Calculated properties

SiO2(101) (α-cristobalite, 4.9 single silanols/nm²), reaction O-AlEt2* + NH2 → O-AlEt(CH2CH2)* + NH3 (hydrogen abstraction by a radical; following O-H* + AlEt3 → O-AlEt2* + C2H6; the grafted Al is bonded to one O and one OH of the surface), calculated in a cell of 1.63 square nanometers by HSE06-D3(BJ)//r2SCAN+rVV10 (remark: not checked against measurements) => reaction energy (from the separated reactants to the separated products) -0.53 eV, reaction energy (from the separated reactants to the adsorbed products, before desorption) -1.28 eV, desorption energy of the gaseous product 0.74 eV
reaction Ru(tmm)* → Ru(CH2C(CH)CH2)* + H* on Ru(10-15), tmm: trimethylenemethane by optB88-vdW//rev-vdW-DF2 (remark: this method puts whole depositions too far uphill) => reaction energy (each species adsorbed separately) -0.12 eV
decomposition of the SiN adsorbate to N and Si adatoms on molybdenum (110) by r2SCAN+rVV10//rev-vdW-DF2 (remark: not checked against measurements) => reaction energy (each species adsorbed separately) -0.53 eV
the reaction N2O* → N2* + O* on Rh(111) by r2SCAN+rVV10//rev-vdW-DF2 (remark: not checked against measurements; the slab's lower magnetic state isn't used) => reaction energy (each species adsorbed separately) -2.70 eV